First-principles data

According to r²SCAN, monolayer GeSe in the SnS structure (subjected to -1% biaxial strain, after structural optimization of a polar input geometry) (remark: not checked against measurements) has an armchair lattice constant of 4.705 Å, a lattice parameter in the zigzag direction of 3.715 Å, a vertical distance between the topmost and bottommost atoms of 2.61 Å, a polar cation displacement along the armchair direction of 0.617 Å, a 2D polarization (in-plane) of 519 pC/m and a cation effective charge over the full polar displacement of 4.6 e.